Simulation summary

Q: What does RPBE give for W on Co's site in CoSi (P213) (remark: not checked against measurements)?
A: The formation energy above that of the most favorable W site, at the Co-rich extreme where the formation energy of a native defect falls to zero is 1.96 eV, the formation energy above that of the most favorable W site, at the Si-rich extreme where the formation energy of a native defect falls to zero is 0.00 eV and the ΔE<sub>f</sub> relative to the most stable W site (midpoint chemical potentials) is 0.23 eV.

Task: estimate the r2SCAN+rVV10 result for trisilylamine adsorbed on Si(111), with one H on each top Si atom (0.87 intact molecules per nm²).
Answer: net Bader charge of the adsorbate -0.01 e and VL shift upon adsorption 0.01 eV

Task: estimate the LAK on r2SCAN geometries result for an O atom (bonded to 3 In; 3.04 Å from the defect) at interstitial H (charge -1; as H on metal; nearest metals In at 1.9 Å, In at 1.9 Å, In at 2.9 Å, Zn at 3.3 Å and Ga at 3.4 Å) in In-Ga-Zn oxide (amorphous, 2:1:1 metal atomic ratio) (remark: such values missed their lab check; a learned potential made the glass; usually not the lowest form at this charge).
Answer: oxygen-17 quadrupolar coupling C_Q 3.83 MHz

Task: estimate the PBEsol result for N at the Σ3 symmetric tilt boundary with (112) boundary plane and [1-10] tilt axis in fcc Cu (1 solute atom per 0.63 nm²) (remark: the same calculation in r2SCAN missed its lab check).
Answer: E<sub>seg</sub> at the most stable segregation site, relative to an interstitial site in bulk Cu (negative if bound) -0.37 eV

Task: estimate the r2SCAN+SOC result for Ru<sub>2</sub>Sc (P6<sub>3</sub>/mmc, hexagonal) (remark: not checked against measurements).
Answer: total Fermi surface area, summed over both spins 29.2 Å⁻², ⟨v<sub>F</sub>⟩ 3.25 ×10⁵ m/s and density of states at the Fermi level 1.05 states/(eV atom)

Q: What does RPBE + harmonic transition-state theory on rescaled r2SCAN geometries and vibrations give for an extra C atom in amorphous Ti42Si8N50 (mean over cells, no tunneling) (remark: not checked against measurements; the glass itself settled at a saddle, which makes this unsure; a site's energy may be too low, if the glass itself settled; for H in metallic glasses such barriers are mostly above the measured ones; a learned potential made the glass; may be off by several orders of magnitude)?
A: The log10 of the diffusion coefficient in m²/s at 25 °C is -61.2, the log10 of the diffusion coefficient in m²/s at 100 °C is -50.3 and the log10 of the diffusion coefficient in m²/s at 400 °C is -30.7.

Task: estimate the r2SCAN+rVV10 result for an Al atom (in C12H31AlN3; bonded to 3 N, and to O of the surface) of reacted Al(NEt2)3 (turned into C12H31AlN3 (with H from the slab, on O)) on α-cristobalite SiO<sub>2</sub> (101) with silanol number α<sub>OH</sub> = 4.9 nm⁻² (single silanols) (coverage = 0.61/nm2) (remark: other products may be lower).
Answer: shortest Al–N bond 1.80 angstrom, max. Al-N bond distance 2.03 angstrom, distance from adsorbate Al to the bonded surface O atom 1.75 angstrom and vertical position with respect to the top non-H surface atom prior to adsorption 1.4 angstrom

Q: What does r²SCAN give for an O atom (bonded to 1 In and 2 Ga; 3.41 Å from the defect) at an O vacancy holding two H (charge 0; as two H on metals; the missing O was bonded to 1 In and 2 Ga; nearest metals Ga at 1.9 Å, Ga at 2.0 Å, In at 2.3 Å, In at 3.2 Å and Ga at 3.2 Å) in amorphous indium gallium oxide with an atomic In:Ga ratio of 3:1 (remark: such values missed their lab check; a learned potential made the glass)?
A: The oxygen-17 quadrupolar coupling C_Q is 6.12 MHz and the electric field gradient asymmetry parameter is 0.18.